DFT results

[DFT-PBEsol] CuSi2N3 [No. 36], (1 1 0) face, 9.5 Å film: ionization potential = 4.7 eV
[vdW-DF] clinoenstatite-type magnesium metagermanate, (0 0 1) face, 5.1 Å film: ionization potential = 6.3 eV